First-principles data

PBEsol predicts that atomic Br_ads on the (100) face of copper (Fm3̄m, cubic) (unreconstructed, with the step along [011], on the vicinal (9 -1 1) surface with terraces 11.4 Å wide, one Br per 7.6 Å of step, with Br at the step, bonded to 2 Cu of the terrace, 2 Cu of the step's foot and 1 Cu of the step's edge) has a height relative to the unrelaxed step edge of 0.16 Å, a lateral offset from the unrelaxed step edge toward the lower terrace of 2.84 Å and a minimum Br-Cu distance of 2.51 Å.

PBEsol predicts that atomic Si_ads on the (0001) face of ruthenium (P6₃/mmc, hexagonal) (unreconstructed, with the B step (close-packed, with a triangular microfacet), on the vicinal (01-19) surface with terraces 10.5 Å wide on average, between A and B steps in turn, one Si per 8.1 Å of step, with Si at the step, bonded to 1 Ru of the step's edge, 1 Ru of the terrace and 2 Ru of the step's foot) has a height relative to the unrelaxed step edge of -0.22 Å, a lateral offset from the unrelaxed step edge toward the lower terrace of 2.02 Å and a minimum Si-Ru distance of 2.28 Å.